First-principles data

| Crystal | Case | Theory | Remark | Isotropic ¹⁸¹Ta hyperfine coupling a [MHz] |
|---|---|---|---|---|
| monoclinic HfO$_{2}$ | In$_{Hf}$–Ta$_{Hf}$ center, charge -1, spin 1/2, about C1 symmetry, nucleus: Ta with 7 O at 2.01 to 2.23 Å, part of the defect and with the most spin | PBEsol on HSE06 geometries | transition-metal guests' couplings missed their lab check; much of the isotropic part may be the PAW potential's error; the PAW potential made test molecules' isotropic parts too large; the orbital term is left out, and may be large; the isotropic part lacks core polarization | -252 |